Formula; Symmetry; System; Method; Ground-state Bader charge of Ga [e]; Bader charge difference Δq of Ga (defective minus pristine crystal) [e]
wurtzite GaN; P63mc; substitutional beryllium impurity at the gallium site (BeGa), charge -1, atom: Ga with 4 N at 1.93 to 1.98 Å, 3.1 Å from the defect; DFT (r2SCAN); 1.60; -0.01